Crystal; Symmetry; System; Theory; Remark; Result
diamond cubic Si; Fd-3m; interstitial Ti, charge +2, spin 1, about C3v symmetry, nucleus: Si with 4 Si at 2.35 to 2.36 Å, 5.95 Å from the atom with the most spin, mean of 3 alike; r²SCAN on HSE06 geometries; -; Voronoi atomic spin population ρ 0.002 electrons
reaction Zr(CH3NCH2)(N(CH3)2)* → Zr(N(CH3)2)* + CH3NCH2* on Si-terminated ZrSi2(021) (axes c < a < b); -; -; harmonic transition-state theory on RPBE//rev-vdW-DF2; the saddle has no imaginary mode on a rigid slab; "log10 of the rate constant of the forward reaction in s⁻¹ at 200 °C 2.3; log10 of the rate constant of the forward reaction in s⁻¹ at 300 °C 4.2; log10 of the rate constant of the forward reaction in s⁻¹ at 400 °C 5.5; lg(k_rev/s⁻¹) at 300 °C, site-normalised, unit coverages 3.7"
AlN(0001) with 3/4 ML NH2 and 1/4 ML NH3 on the top-layer Al atoms; -; reaction N-H* + Hf(MeCp)2Me(OMe) → N-Hf(MeCp)2(OMe)* + CH4 (Hf(MeCp)2Me(OMe) = methoxo(methyl)bis(methylcyclopentadienyl)hafnium), 1.00 nm² supercell, gas pressure 10 Pa; transition-state theory on rev-vdW-DF2//r²SCAN+rVV10; "not checked against measurements; the polar slab has an unscreened field"; "kB T² d ln k_des/dT for the gaseous product at 250 °C 0.13 eV; log10 k in s⁻¹ for the product desorption step at 250 °C 12.1"
gaseous TiCl(NMe2)2; -; name: chlorobis(dimethylamido)titanium; binary-encounter-Bethe (BEB) theory on Hartree-Fock orbitals with an ωB97M-V threshold; "not checked against measurements; Hartree-Fock's electronic state may differ from DFT's"; "k_ion (Maxwellian electrons, kBT = 2 eV) 7.9e-16 m³/s; k_ion (Maxwellian electrons, kBT = 3 eV) 5e-15 m³/s; k_ion (Maxwellian electrons, kBT = 5 eV) 3e-14 m³/s; k_ion (Maxwellian electrons, kBT = 10 eV) 1.5e-13 m³/s"
a-HfO2 surface covered with fluorine at 6.7 atoms/nm²; -; inhibitor layer of (dimethylamino)trimethylsilane (bound by SiMe3(NMe2) + F* → C2H6N* + SiC3H9F), 1.19 nm² supercell; rev-vdW-DF2//r²SCAN+rVV10; "r2SCAN+rVV10 missed its lab check on layers' densities and losses; one patch of a glass that a learned potential made; the slab has a lower form; this layer may not form"; "reaction energy per added molecule from 0 to 0.8 per nm² -0.30 eV; reaction energy per added molecule from 0.8 to 1.7 per nm² -0.03 eV"
scission by aqueous OH⁻ of the Sn–N bond in a Sn(OH)3-NHSn(OH)3 cluster modeling the oxidized surface of tin nitride; -; extra explicit H2O: 3, etchant: 1 mol/L, reaction type: hydrolysis; PBE0-D3(BJ)/SMD//B3LYP-D4; "this method missed its lab check; the metal has fewer neighbors than in many solids, so may react far more easily than its film; the metal may hold too few waters; ωB97M-V's barriers on metals are below measured ones; forms with a further bridge, which can be much lower, were left out"; "maximum Gibbs energy rise from the reactants or any minimum to a later transition state at 25 °C 50.6 kJ mol⁻¹; base-10 logarithm of the per-bond Eyring rate in s⁻¹ at 25 °C and an etchant concentration of 1 mol L⁻¹ 3.9"
gas-phase dissociative ionization e⁻ + RuCpH(CO) → RuCp(CO) + H⁺ + 2 e⁻; -; -; B2GP-PLYP-D3(BJ)//ωB97X-D3(BJ); not checked against measurements; thermochemical reaction threshold ΔE(0 K) 16.60 eV
cubic boron arsenide; F-43m; -; HSE06 (partly with r²SCAN force constants) + 3- and 4-phonon and isotope scattering; not checked against measurements; "average phonon scattering rate at 1.5 THz and 300 K 3.4 ns⁻¹; average phonon scattering rate at 2 THz and 300 K 7.0 ns⁻¹; average phonon scattering rate at 3 THz and 300 K 7.5 ns⁻¹; average phonon scattering rate at 4 THz and 300 K 4.8 ns⁻¹; average phonon scattering rate at 6 THz and 300 K 3.5 ns⁻¹; average phonon scattering rate at 8 THz and 300 K 8.4 ns⁻¹"
freestanding (-101)-oriented monoclinic Hf0.5Zr0.5O2 (P21/c) thin film with a thickness of 8 cation layers; -; Hf and Zr ordered on alternate planes, bare 1×2 slab; LDA on r²SCAN+rVV10 geometries; not checked against measurements; "surface energy σ (mean of both faces) 1.6 J m-2; E_rel (reference: bulk monoclinic P21/c) 431.2 meV per cation; size of the vacuum-level shift from one face to the other 0.00 eV"
W (110), bare; -; "Mo(CO)6 adsorbed on a full inhibitor layer of 1-hexyne (bound by BuCCH → C6H9* + ½ H2; 5.4 per nm²), less one molecule per cell,, 1.48 nm² supercell"; rev-vdW-DF2//r²SCAN+rVV10; "not checked against measurements; its electronic state is in doubt"; ΔE_ads for the molecularly adsorbed state (negative = stable) -0.34 eV
bare Ru(0001); -; "MoCl5 adsorbed on a full inhibitor layer of (dimethylamino)trimethylsilane (bound by SiMe3(NMe2) → SiC5H14N* + ½ H2; 1.9 per nm²), 1.57 nm² cell, gas at 10 Pa"; transition-state theory on rev-vdW-DF2//r²SCAN+rVV10; "not checked against measurements; the inhibitors move aside, over an unknown barrier; with estimated vibrations"; log10 of the equilibrium site occupancy (fraction of sites) by the intact molecule at 400 °C, neglecting reactions 0.0
amorphous InGaZnO4; -; "Zn atom (neighbours O at 1.91, 2.06, 2.06 and 2.22 Å; H at 1.61 Å; nearest metal In at 2.94 Å; 1.61 Å from the defect) at interstitial H (charge 0; as H on metal; nearest metals Zn at 1.6 Å, In at 2.0 Å, Zn at 2.5 Å, Zn at 2.7 Å and Ga at 3.0 Å)"; DFT-r2SCAN; "a learned potential made the glass; the structure isn't a minimum in HSE06; this form is never the stable one in HSE06"; "s-projected atomic spin population (PAW sphere) -0.001 electrons; p-projected spin density integrated over the atomic PAW sphere -0.004 electrons; on-site d spin population (PAW sphere) 0.089 electrons"
copper; Fm-3m; Al_Cu–Mn_Cu defect pair, separated by 3.56 Å, their lattice sites by 3.57 Å, 4 host atoms adjacent to both, 108-site supercell; DFT-r2SCAN; -; "nearest Mn–Cu separation 2.56 angstrom; off-centre shift of manganese relative to its lattice site 0.00 angstrom"
α-cristobalite SiO2(101) slab with 4.9 Si-bound CH3 per nm² of surface; -; "F atom (in C4F6; bonded to C; F-C 1.31 Å; one of 3 alike) of reacted hexafluorobutadiene (turned into C5H3F6 (with CH3 from the slab, on Si)), surface concentration Γ = 0.61 nm⁻²"; r²SCAN+rVV10; other products may be lower; height along the surface normal, measured from the adsorbate-free slab's topmost heavy atom 1.3 angstrom
CH3CH2O(ads) on Br-precovered Mo(110) with an Br areal density of 5.3 × 10^14 cm⁻²; -; surface cell area 1.12 nm²; RPBE//rev-vdW-DF2; "the same calculation in rev-vdW-DF2 missed its lab check on clean surfaces; the layer rearranges into a higher form than its reference, and a lower one may exist"; "formation energy (gas-phase references: CH4, H2O, H2) 1.66 eV; adsorption energy difference from the bare surface (positive if weaker) 0.70 eV"
gaseous Nb(NEt2)3⁻; -; quartet, anion of: tris(diethylamido)niobium; ωB97X-D3(BJ); -; zero-point energy 11.218 eV
gaseous AlClBr; -; name: bromochloroaluminium; binary-encounter-Bethe (BEB) theory on Hartree-Fock orbitals with an ωB97M-V threshold; not checked against measurements; "total electron-impact ionization cross section Q_ion(10 eV) 0.222 Å²; total electron-impact ionization cross section Q_ion(12 eV) 0.580 Å²; total electron-impact ionization cross section Q_ion(15 eV) 2.10 Å²; total electron-impact ionization cross section Q_ion(20 eV) 4.82 Å²; total electron-impact ionization cross section Q_ion(30 eV) 7.92 Å²; total electron-impact ionization cross section Q_ion(50 eV) 9.94 Å²"
perovskite SrTiO3 with 1 Y for Ti and 1 interstitial H in 8 formula units; -; lowest arrangement found, stress-free, space group P1, pseudocubic axes a ≤ b ≤ c, single domain at 0 K and fixed strain; DFT (LDA); "the same calculation in r2SCAN+rVV10 missed its lab check; the cell is polar, so this may be a frozen ferroelectric's response; omits the quantum motion that keeps real SrTiO3 non-polar"; "lowest principal static dielectric constant 43.3; intermediate principal static dielectric constant 67.1; max. principal static k-value 79.4"
OSiO_ads → SiO_ads + O_ads on silicon-terminated CoSi2(111); -; -; harmonic transition-state theory on rev-vdW-DF2; this method missed its lab check on barriers; "log10 of the rate constant of the forward reaction in s⁻¹ at 200 °C -0.8; log10 of the rate constant of the forward reaction in s⁻¹ at 300 °C 1.7; log10 of the rate constant of the forward reaction in s⁻¹ at 400 °C 3.5; lg(k_rev/s⁻¹) at 300 °C, site-normalised, unit coverages 11.4"
gaseous Mo(CO)(PH3); -; name: carbonyl(phosphine)molybdenum; ωB97X-D3(BJ); "a ground state's spin is unsure; the neutral has a lower form"; "zero-point energy 0.974 eV; minimum harmonic frequency ω_min 66 1/cm; highest harmonic frequency ω_max 2451 1/cm"
anatase-phase TiO2 in which silicon replaces 1 of the titanium atoms in 16 formula units; -; P-4m2 phase, no external stress; r²SCAN+rVV10; not checked against measurements; "average Ti bond length 1.942 angstrom; shortest nearest-neighbour bond length at Ti sites 1.911 angstrom; effective coordination number (ECoN) of Ti 5.9; maximum displacement d_max of Ti from its ideal site 0.08 angstrom; average Si bond length 1.807 angstrom; shortest nearest-neighbour bond length at Si sites 1.771 angstrom"
H interstitial in amorphous In-Ga-O (In:Ga = 1:1); -; sample average; DD-PBE0; "a learned potential made the glass; not checked against measurements"; (+1/-1) transition level below the conduction band minimum (most stable site for each charge state, hydride only for charge -1) -0.63 eV
gas-phase dissociative electron attachment e⁻ + ZnEt(NEtMe) → ZnEt + NEtMe⁻; -; -; r²SCAN-D4//ωB97X-D3(BJ); not checked against measurements; thermochemical reaction threshold ΔE(0 K) 2.24 eV
N at the Σ11 (113)[1-10] symmetric tilt grain boundary in fcc Rh; -; interstitial solute, N/A = 2.78 nm⁻²; PBEsol + Landauer transport; "the same calculation in r2SCAN missed its lab check on pure metals' clean boundaries; may not be converged"; "segregation-induced change in GB specific resistance 0.076 fΩ m²; specific resistance (resistance × area) 0.278 fΩ m²; mean reflection coefficient for electrons 39.4 %; Landauer G/A 1.420 ×10¹⁵ S/m²"